CsLi2ScI6 in R-3, #148
functional: r²SCAN+rVV10 shifted to the HSE06 gap
refractive index extrapolated to infinite wavelength: 1.89
electronic dielectric constant: 3.57
n(589 nm): 1.96
static electronic birefringence: 0.025
refractive-index anisotropy at 589 nm: 0.037
Abbe number: 16

RbK2AuO2 in Pnnm, #58
functional: DFT (r2SCAN)
energy above the convex hull: 3 meV/atom
cohesive energy of the solid: 3.07 eV/atom
crystal density: 4.68 g/cm3
formation energy E_f calculated with spin–orbit coupling (SOC): -1.147 eV/atom

YRu2B2 in I4/mmm, #139
functional: DFT (r2SCAN)
mean imaginary part of the interband dielectric function from 800 to 2500 nm: 9.9

Ca3NiZn3 in C2/m, #12
functional: DFT (r2SCAN)
avg. Bader vol. (Ca): 16.1 Å^3
avg. Bader vol. (Ni): 22.8 Å^3
avg. Bader vol. (Zn): 29.8 Å^3

Tl2PuO2F4 in C2/m, #12
functional: DFT (r2SCAN)
valence-band separation Ev1 − Ev2 within the VBM spin channel: 0.21 eV
energy separation between the spin-up and spin-down valence-band maxima: 0.25 eV

CaFe2Al9 in P6/mmm, #191
functional: DFT (r2SCAN)
highest spin moment in any atom-centred sphere: 1.03 μ_B

Ba6Sc2Al4O15 in P2/c
functional: DFT (r2SCAN)
ΔHf: -3.32 eV/atom

Cs4PbU3O12 in Im-3m, #229
functional: DFT (r2SCAN)
U 6d PDOS per atom integrated over occupied states: 1.8
centroid of the occupied U 6d PDOS (E_VBM = 0): -2.95 eV
U 5f PDOS per atom integrated over occupied states: 2.5
centroid of the occupied U 5f PDOS (E_VBM = 0): -1.73 eV
O 2p PDOS per atom integrated over occupied states: 4.6
centroid of the occupied O 2p PDOS (E_VBM = 0): -1.82 eV